According to LDA, tetragonal Pb2Pt5Hf in I4/mmm has a volume per atom of 17.7 Å³/atom.
According to PBEsol, orthorhombic Zn3Pt3PdMn in Pmmm has a volume per atom of 14.0 Å³/atom.